{"formula": "Mo5N6", "sg": "P63/mcm, hexagonal", "case": "neutral N vacancy (V_N)", "xc": "r2SCAN", "change in total supercell magnetisation on introducing a vacancy [Bohr magnetons]": 0.00}
{"formula": "CuO12Sc7", "sg": "R3, rhombohedral", "case": "neutral O vacancy (V_O)", "xc": "r2SCAN", "change in total supercell magnetisation on introducing a vacancy [Bohr magnetons]": -2}
{"formula": "Ag3P6Sn5", "sg": "I-43m, cubic", "case": "neutral Ag vacancy (V_Ag)", "xc": "r2SCAN", "change in total supercell magnetisation on introducing a vacancy [Bohr magnetons]": 0.00}
{"formula": "Sr2Al3O6", "sg": "I-43m", "case": "neutral Sr vacancy", "xc": "r2SCAN", "remark": "unsure", "change in total supercell magnetisation on introducing a vacancy [Bohr magnetons]": 0.00}
{"formula": "LaZn3N3", "sg": "P63/mmc", "case": "neutral N vacancy", "xc": "r2SCAN", "change in total supercell magnetisation on introducing a vacancy [Bohr magnetons]": 0.00}
{"formula": "Mg5PdCd4Si10P20", "sg": "I-4", "case": "neutral Mg vacancy", "xc": "r2SCAN", "change in total supercell magnetisation on introducing a vacancy [Bohr magnetons]": 1.25}
{"formula": "AgAlAs2Ca3Se2", "sg": "P2/m, monoclinic", "case": "neutral Se vacancy (V_Se)", "xc": "HSE06", "change in total supercell magnetisation on introducing a vacancy [Bohr magnetons]": 0.00}
{"formula": "AgCd2S4Tl", "sg": "P2221, orthorhombic", "case": "neutral Ag vacancy (V_Ag)", "xc": "r²SCAN+rVV10", "change in total supercell magnetisation on introducing a vacancy [Bohr magnetons]": 0.00}